Calculated properties

* CrMoCN in P3m1, (11-20) surface, 4.2 Å film: PBEsol density of states within about 0.2 eV of the Fermi level 0.599 states/eV per atom
* lanthanum monosilicide (LaSi) in No. 63: rMS-RPBEl density of states within about 0.4 eV of the Fermi level 0.663 states/eV per atom